First-principles data

Within DFT (r2SCAN), a Zn atom (bonded to 4 O; 3.22 Å from the defect) at an O vacancy holding one H (charge -1; as H on metal; the missing O was bonded to 1 In and 3 Zn; nearest metals Zn at 1.8 Å, Zn at 2.0 Å, Zn at 2.2 Å, In at 2.7 Å and Zn at 3.0 Å) in amorphous In-Zn-O with In:Zn = 1:5 (remark: such values missed their lab check; a learned potential made the glass; it may ionize in a larger cell; metals trap two of the electrons, and in HSE06 such forms are almost never as stable as charge +1; includes a lasting rearrangement of the glass) is found to have a C_Q(⁶⁷Zn) of 18.3 MHz and an EFG tensor asymmetry of 0.28.

Ta on the In site (Ta_{In}) in cubic InP (F-43m) (net spin 1 μB at charge +1 and 2 μB at charge 0) was studied in hybrid DFT (HSE06) (remark: such barriers missed their lab check, and real ones can be far lower), where its classical thermal barrier for electron capture from the 1D configuration-coordinate model, starting charge state +1 equals 0.17 eV, its Marcus electron-capture barrier, q = +1 equals 0.17 eV and its Marcus barrier height for hole trapping at the defect with charge 0 equals 1.35 eV.

CH3CHCHC_ads → CH3CCHC_ads + H_ads on aluminum-terminated Ni2Al3(10-11) was studied in RPBE//rev-vdW-DF2 (remark: not checked against measurements), where its energy change of the surface reaction, each species adsorbed on its own equals 0.04 eV.

Within harmonic transition-state theory on RPBE//rev-vdW-DF2, the elementary step HF* → F* + H* on the Al-terminated RuAl(100) surface bearing 14.9 pre-adsorbed F per nm² (1.07 nm² cell) (remark: the surface itself rearranges; the layer rearranges into a higher form than its reference, and a lower one may exist) is found to have a decadic logarithm of the forward rate coefficient in s⁻¹ at 200 °C of -1.0, a decadic logarithm of the forward rate coefficient in s⁻¹ at 300 °C of 1.2, a decadic logarithm of the forward rate coefficient in s⁻¹ at 400 °C of 2.7, a log10 of the reverse rate coefficient in s⁻¹ per surface site at 300 °C, for unit coverages of the reacting species of -0.3 and a log10 of the reactive uptake coefficient at 300 °C, excluding site blocking by the layer of -12.0.

gaseous Ti(SH)3 (name: tris(sulfanyl)titanium) was studied in binary-encounter-Bethe (BEB) theory on G0W0 levels//ωB97X-D3(BJ) (remark: not checked against measurements), where its electron-impact total ionization cross section (TICS) at 70 eV equals 16.6 Å², its electron-impact total ionization cross section (TICS) at 100 eV equals 15.6 Å², its electron-impact total ionization cross section (TICS) at 200 eV equals 11.8 Å², its electron-impact total ionization cross section (TICS) at 500 eV equals 6.71 Å² and its electron-impact total ionization cross section (TICS) at 1000 eV equals 4.01 Å².

Within optB88-vdW//rev-vdW-DF2, the reaction RhCp(CO)2* → Rh(cyclo[CCHCHCHCH])(CO)2* + H* on Rh(211) precovered with 11.2 H per nm² (1.78 nm² cell) (remark: the same calculation in rev-vdW-DF2 missed its lab check on clean surfaces' barriers; an adsorbate's ring lies on the surface, and has nearly left its metal; the barrier may be too low, as DFT didn't follow the whole path; DFT didn't follow the whole path; the saddle is mainly another motion than the bond's breaking) is found to have a barrier height from the adsorbed reactant to the transition state of 0.74 eV.

One impact of a neutral 25 eV Ar atom on α-quartz SiO2(0001) with 9.7 geminal silanols per nm², after 6.3 exchanges per nm² of OH for F (incident along the normal, aimed at a point 0.1 Å from the highest Si atom, on a line that passes 1.10 Å from F 0.1 Å above the top and 1.50 Å from O 0.4 Å below the top, slab at 0 K) was studied in r2SCAN molecular dynamics (remark: the total energy wasn't well conserved; one trajectory, not a mean), where its final kinetic energy of the remaining atoms after 542 fs equals 3.78 eV, its increase in potential energy at the end of the 542 fs run equals 4.43 eV and its heat carried away to the surrounding material via damping during the entire 542 fs simulation equals 16.96 eV.

Within ωB97M-V/SMD//B3LYP-D4, Si–O bond cleavage in Si(OH)3-OSi(OH)3 (a cluster model of SiO2) by HF in aqueous solution (6 further explicit waters, etchant at 1 mol/L, associative path) (remark: this method missed its lab check) is found to have a gas-phase electronic term ΔE‡_gas of the Gibbs energy of activation at 25 °C of -65.5 kJ/mol, a solvation part of ΔG_act (continuum model, T = 25 °C) of 15.6 kJ/mol, a zero-point vibrational energy (ZPVE) contribution to the Gibbs energy of activation at 25 °C of 26.6 kJ/mol, a finite-temperature enthalpy correction to the Gibbs free energy barrier (without ZPVE) at 25 °C of -9.2 kJ/mol and a contribution of the entropy of activation to ΔG‡ at 25 °C (−TΔS‡) of 77.0 kJ/mol.